Computed values

NaNCO [R3m, No. 160], under an applied pressure of 2 GPa by DFT (r2SCAN) -> change in volume -5.988 %
β-sodium azide, under an applied pressure of 2.5 GPa by DFT (r2SCAN) -> change in volume -7.584 %
hexagonal vanadium diboride, under an applied pressure of 15 GPa by DFT (PBEsol) -> change in volume -4.516 %
breithauptite (NiSb) [P63/mmc], at 15 GPa by DFT (PBEsol) -> change in volume -8.863 %